Computed values

O-site Cl dopant in a-Ga$_{2}$O$_{3}$, 3-fold O site, pre-defect bonds to Ga of 1.79/1.86/1.98 Å by HSE06 (relaxed in HSE06) (remark: a learned potential made the glass; not checked against measurements; one site in one model) => energy change on filling the oxygen vacancy from ½Cl$_{2}$ (charge 0 before and +1 after, Fermi level at the conduction band edge, negative if favourable) 0.06 eV
F_O in amorphous Ga-Zn oxide (Ga:Zn = 1:2), at the oxygen site with four zinc nearest neighbours at 1.95, 1.97, 2.00 and 2.02 Å prior to defect formation by HSE06 (remark: a learned potential made the glass; not checked against measurements; one site in one model; includes a lasting rearrangement of the glass) => energy change on filling the oxygen vacancy from ½F$_{2}$ (charge 0 before and +1 after, Fermi level at the conduction band edge, negative if favourable) -4.98 eV, energy change on filling the oxygen vacancy from ½F$_{2}$ (charge +2 before and +1 after, Fermi level at the conduction band edge, negative if favourable) -5.45 eV
F on O's site in amorphous In-Ga-Zn oxide (In:Ga:Zn = 4:1:1), at an O site originally bonded to In at 2.05 Å, In at 2.18 Å, In at 2.26 Å, In at 2.46 Å by HSE06 (remark: a learned potential made the glass; not checked against measurements; one site in one model) => energy change on filling the oxygen vacancy from ½F$_{2}$ (charge +2 before and +1 after, Fermi level at the conduction band edge, negative if favourable) -3.53 eV
F_O in amorphous Ga-Zn oxide (Ga:Zn = 1:5), at the oxygen site bound to gallium at 1.80 and 1.82 Å and to zinc at 1.96 Å before defect formation by DD-PBE0 (remark: a learned potential made the glass; not checked against measurements; one site in one model; includes a lasting rearrangement of the glass) => energy change on filling the oxygen vacancy from ½F$_{2}$ (charge 0 before and +1 after, Fermi level at the conduction band edge, negative if favourable) -3.99 eV, energy change on filling the oxygen vacancy from ½F$_{2}$ (charge +2 before and +1 after, Fermi level at the conduction band edge, negative if favourable) -6.56 eV
N_O in amorphous Ga-Zn oxide (Ga:Zn = 1:1), at the oxygen site bound to gallium at 1.85 and 1.89 Å and to zinc at 1.97 Å before defect formation by HSE06 (relaxed in HSE06) (remark: a learned potential made the glass; not checked against measurements, and a related check on crystals missed; one site in one model; includes a lasting rearrangement of the glass) => energy change on filling the oxygen vacancy from ½N$_{2}$ (charge 0 before and -1 after, Fermi level at the conduction band edge, negative if favourable) -0.95 eV, energy change on filling the oxygen vacancy from ½N$_{2}$ (charge +2 before and -1 after, Fermi level at the conduction band edge, negative if favourable) -1.38 eV
N_O in amorphous In-Ga oxide (In:Ga = 1:2), at the oxygen site bound to gallium at 1.94 and 1.97 Å and to indium at 2.19 Å before defect formation by HISS (remark: a learned potential made the glass; not checked against measurements, and a related check on crystals missed; one site in one model) => energy change on filling the oxygen vacancy from ½N$_{2}$ (charge +2 before and -1 after, Fermi level at the conduction band edge, negative if favourable) 0.35 eV
F_O defect in a-In-Ga-Zn-O with a cation ratio of In:Ga:Zn = 1:1:2, original local environment of the O site: 2 In at 2.04 and 2.17 Å, 2 Zn at 2.07 and 2.10 Å by HSE06 (remark: a learned potential made the glass; not checked against measurements; one site in one model) => energy change on filling the oxygen vacancy from ½F$_{2}$ (charge 0 before and +1 after, Fermi level at the conduction band edge, negative if favourable) -3.92 eV
Cl_O defect in a-In-Ga-Zn-O with a cation ratio of In:Ga:Zn = 5:1:3, averaged over sites by HSE06 (relaxed in HSE06) (remark: a learned potential made the glass; not checked against measurements; the sites that gave a value needn't be typical) => energy change on filling the oxygen vacancy from ½Cl$_{2}$ (charge +2 before and +1 after, Fermi level at the conduction band edge, negative if favourable) -1.07 eV
Cl_O in amorphous In-Ga oxide (In:Ga = 1:5), averaged over sites by DD-PBE0 (remark: a learned potential made the glass; not checked against measurements; the sites that gave a value needn't be typical) => energy change on filling the oxygen vacancy from ½Cl$_{2}$ (charge +2 before and +1 after, Fermi level at the conduction band edge, negative if favourable) -2.79 eV
O-site Cl dopant in a-InGaZnO$_{4}$ (270 K/ps quench), O site, originally CN = 4 with r(Zn–O) = 1.87, 1.98 Å and r(In–O) = 2.08, 2.22 Å by HISS (remark: a learned potential made the glass; not checked against measurements; one site in one model; includes a lasting rearrangement of the glass) => energy change on filling the oxygen vacancy from ½Cl$_{2}$ (charge 0 before and +1 after, Fermi level at the conduction band edge, negative if favourable) -2.68 eV, energy change on filling the oxygen vacancy from ½Cl$_{2}$ (charge +2 before and +1 after, Fermi level at the conduction band edge, negative if favourable) -4.16 eV